Compound  Symmetry  System  Method  Work function [eV]
Ba3LaAs2  Immm  (100) slab, thickness t = 4.7 Å  DFT (r2SCAN)  2.39
NaCl-type InTe  -  (001) slab, thickness t = 9.2 Å  DFT (PBEsol)  4.41